Computed values

We ran r2SCAN on HSE06 geometries on La on the Zr site next to an O vacancy in zircon (ZrSiO4) (charge +2, spin 1/2, about C1 symmetry, nucleus: Zr with 8 O at 2.05 to 2.31 Å, 2.12 Å from the atom with the most spin) (remark: the defect's images may have set the spin's place; the isotropic part is numerically unsure by about 3 MHz; the isotropic part lacks core polarization; in a test radical the isotropic part was over 25% off the all-electron value) and found that its ⁹¹Zr isotropic hyperfine coupling constant is 9.08 MHz.
We ran r2SCAN ΔSCF on r2SCAN+rVV10 geometries on a surface Hf atom (bonded to 4 F and 4 O; 2.2 Å below the adsorbate-free surface's top heavy atom) beside intact adsorbed EtCOOH on HfO2(-111) (monoclinic, fluorinated, F coverage 18.3 nm⁻²) (surface concentration Γ = 0.76 nm⁻²) (remark: its lab check passed, but had no case like this; the surface is metastable, as it has a lower form; a bond of the surface opens; less sure for a transition metal in a compound) and found that its Hf 4f7/2 binding energy shift relative to the substrate peak is 0.93 eV, its initial-state component of the Hf 4f7/2 binding energy shift with respect to the substrate line is 0.60 eV and its final-state (screening) contribution to the Hf 4f7/2 binding energy shift from the substrate line is 0.33 eV.
We ran RPBE//rev-vdW-DF2 on the Si2Cl6* → 2 SiCl3* reaction on silicon-terminated tetragonal MoSi2(112) precovered with 9.7 oxygen atoms per nm² (A = 1.24 nm²) (remark: the surface itself rearranges; counts from the reactant's rearranged layer; the top may be too high, as its layer is in a higher form than the reactant's; the search may have missed a lower arrangement of the layer; may include a further rebuilding of the surface; a lower path may have been missed; only an estimate, as no saddle converged) and found that its apparent activation energy relative to the gas-phase reactant is 3.06 eV.
When an O atom (in CHO2; bonded to C; accepting 2 H bonds from O) of reacted HCOOH (split into CHO2 (on Zn) and H (on O)) on hydroxylated wurtzite ZnO(10-10), with 3.0 terminal OH, 3.0 bridging OH and 3.0 H2O per nm² (coverage 0.75 per nm²) is calculated with r2SCAN+rVV10 (remark: other products may be lower), the d(O–C) is 1.25 Å, the d_min(H···A) for H-bonds accepted from O is 1.62 Å and the height along the surface normal, measured from the adsorbate-free slab's topmost heavy atom is 0.8 Å.
We ran HSE06 ΔSCF on r2SCAN+rVV10 geometries on a surface O atom (bonded to 2 Al; accepting an H bond from N; 2.4 Å below the adsorbate-free surface's top heavy atom) beside reacted Mo(NtBu)2(NMe2)2 (turned into C12H31MoN4 (with H from the slab, on O)) on a-Al2O3 with OH coverage of 7.2 nm⁻² (surface concentration Γ = 0.45 nm⁻²) (remark: its lab check passed, but had no case like this; one small patch, and a learned potential made the glass; the surface is metastable, as it has a lower form; other products may be lower) and found that its BE(O 1s) relative to E_vac of the surface prior to adsorption (single-line experimental calibration) is 535.30 eV and its O 1s binding energy shift relative to the substrate peak is -0.69 eV.
We ran ωB97M-V//ωB97X-D3(BJ) on the protonolysis reaction RuF5(g) + CH3CH2OH(g) → Ru(CH3CH2O)F4(g) + HF(g) (remark: this method missed its lab check on activation energies; the saddle lies below the separated products) and found that its activation enthalpy ΔH‡ at 298 K (quartet pathway, relative to isolated reactants) is -92.5 kJ mol⁻¹.
We ran r2SCAN + T-matrix and Boltzmann transport on Sb on the Mg site in magnesium monoxide (MgO) (Fm-3m) (1E20 defects/cc, defect charge -1, free-carrier scattering off) (remark: this method missed its lab check on dopants that give free carriers; the defect's scattering is probably a little low; may not be converged in the phonon mesh) and found that its lattice contribution to thermal conductivity at 300 K including boundary scattering with Lb = 20 nm is 13.4 W/m-K, its lattice contribution to thermal conductivity at 300 K including boundary scattering with Lb = 100 nm is 18.0 W/m-K and its lattice contribution to thermal conductivity at 300 K including boundary scattering with Lb = 1000 nm is 20.9 W/m-K.
When an O atom (bonded to 1 In and 2 Ga; 3.44 Å from the defect) at interstitial H (charge +1; as a hydroxyl; nearest metals In at 2.5 Å, Ga at 2.6 Å, Zn at 2.6 Å, In at 2.6 Å and In at 2.7 Å) in amorphous phase of In-Ga-Zn-O with 3:1:1 cation stoichiometry is calculated with HSE06 on r2SCAN geometries (remark: such values missed their lab check; a learned potential made the glass), the ¹⁷O quadrupolar coupling constant C_Q is 5.49 MHz.
When gaseous SnCl2(NEt2) (name: dichloro(diethylamido)tin) is calculated with binary-encounter-Bethe (BEB) theory on G0W0 levels//ωB97X-D3(BJ) (remark: this method missed its lab check), the peak electron-impact TICS is 25.4 Å².
We ran LAK on r2SCAN geometries on an O atom (bonded to 3 Ga; 2.43 Å from the defect) at an O vacancy holding two H (charge 0; as two H on metals; the missing O was bonded to 2 Ga and 1 Zn; nearest metals Ga at 1.7 Å, Zn at 1.8 Å, Ga at 2.1 Å, Ga at 3.0 Å and Ga at 3.3 Å) in amorphous gallium-zinc oxide (2:1 Ga:Zn) (remark: such values missed their lab check; a learned potential made the glass) and found that its ¹⁷O quadrupolar coupling constant C_Q is -2.81 MHz.
We ran hybrid DFT (HSE06) on Al on the Ge site next to Ga on the Ge site in rutile germanium(IV) oxide (charge -1, spin 1/2, about Cs symmetry, nucleus: Ga with 6 O at 1.89 to 2.05 Å, part of the defect, 2.05 Å from the atom with the most spin) and found that its e²qQ/h for ⁶⁹Ga is -13.8 MHz, its asymmetry of the EFG tensor is 0.59, its Voronoi spin population of the atom is -0.006 electrons, its integrated s spin density inside the atomic PAW sphere is -0.002 electrons, its p-projected spin magnetization within the atom's PAW sphere is -0.005 electrons and its d-projected spin magnetization within the atom's PAW sphere is -0.001 electrons.
When N2H4* → NH2NH* + H* on Ru(10-15) at a TMM precoverage of 2.2 nm⁻² (1.35 nm² cell, tmm: trimethylenemethane) is calculated with r2SCAN+rVV10//rev-vdW-DF2 (remark: the same calculation in rev-vdW-DF2 missed its lab check on clean surfaces' barriers; the layer rearranges into a lower form than its reference; the layer has a lower arrangement that the search missed; counts from the reactant's rearranged layer; the search may have missed a lower arrangement of the layer), the forward barrier Ea,fwd, referenced to the adsorbed reactant is 0.64 eV and the reverse activation energy relative to the separately adsorbed products is 1.28 eV.
When the exchange reaction SiH(CH3)2(N(CH3)2) (g) + SiH4 (g) → SiH2(CH3)(N(CH3)2) (g) + SiH3CH3 (g) is calculated with transition-state theory with Eckart tunneling on ωB97M-V//ωB97X-D3(BJ) (remark: not checked against measurements), the decadic logarithm of the fraction of reactive collisions in the infinite-pressure limit at 100 °C is -42.0, the decadic logarithm of the fraction of reactive collisions in the infinite-pressure limit at 200 °C is -34.3, the decadic logarithm of the fraction of reactive collisions in the infinite-pressure limit at 300 °C is -29.3 and the decadic logarithm of the fraction of reactive collisions in the infinite-pressure limit at 400 °C is -25.7.
We ran PBEsol on r2SCAN+rVV10 geometries on an unsupported 6-cation-layer HfO2 (-111) slab cleaved from the monoclinic P21/c phase (2 La_Hf and 1 V_O in a bare 2×1 cell of 87 Å², dopants in the first subsurface cation layer) (remark: the same calculation in r2SCAN+rVV10 missed its lab check) and found that its ΔE_seg referenced to the film's central layers (negative if exothermic) is -0.175 eV per La.
We ran binary-encounter-Bethe (BEB) theory on G0W0 levels//ωB97X-D3(BJ) on gaseous 4-ClC6H4NH2 (name: 4-chloroaniline) (remark: not checked against measurements) and found that its Maxwellian electron-impact ionization rate coefficient at Te = 2 eV is 7.8e-16 m³/s, its Maxwellian electron-impact ionization rate coefficient at Te = 3 eV is 5.2e-15 m³/s, its Maxwellian electron-impact ionization rate coefficient at Te = 5 eV is 3e-14 m³/s and its Maxwellian electron-impact ionization rate coefficient at Te = 10 eV is 1.4e-13 m³/s.
When Ir diffusion via vacancies in tungsten monocarbide (WC) (P-6m2) (C-site species + V_C pair, chemical-potential range cut off by elemental precipitation or spontaneous vacancies, stability against other compounds not imposed) is calculated with optB86b-vdW on r2SCAN geometries (remark: the same calculation in r2SCAN missed its lab check; diffusion in real samples may be far faster), the W-rich activation energy for diffusion via equilibrium vacancies is 4.68 eV and the C-rich activation energy for diffusion via equilibrium vacancies is 5.17 eV.